Computed values

HSE06 run on NiGeB2O6 in R-3 finished: sizes of the largest moments within atomic spheres (Ni) = 1.75 μB
r2SCAN run on Mo3Ta in Imma finished: absorption of a small sphere in water (400 to 700 nm) = 10 μm²/μm³, absorption of a small sphere in water (700 to 1350 nm) = 3.7 μm²/μm³
r2SCAN run on VTi3N in Pm-3m finished: magnetic moment = 0.0 μB per atom
r2SCAN run on Ga2Na2O3 in C2/m finished: electron effective mass = 0.36 electron masses
r2SCAN+rVV10 run on K2TlLaBr6 in R3 finished: volume = 39 Å³ per atom
r2SCAN run on Mg2CoIn in Cmcm (remark: metallic, and in good metals electrons carry most of the heat) finished: bulk over shear modulus = 1.68, longitudinal sound speed = 4.56 km/s, transverse sound speed = 2.63 km/s, mean sound speed = 2.92 km/s, Debye temperature = 325 K, minimum lattice thermal conductivity = 0.76 W/(m K)
r2SCAN+rVV10 run on antiperovskite Sr3SbN finished: distance to the next valence band = 0.00 eV
r2SCAN run on BaMg2Pb2 in P4/nmm finished: permittivity at 633 nm (ε1) = 10, permittivity at 633 nm (ε2) = 18